Simulation summary

r2SCAN+rVV10 gives Ba2ThSe4 (Pbam) a κL along the highest-κ direction at room temperature (r2SCAN, BTE) of 3.30 W/(m·K).
a fit to the RPA's screening (on r2SCAN's bands) gives Al2Te4O11 (P21/c) a reciprocal screening length of 1.33 Å⁻¹.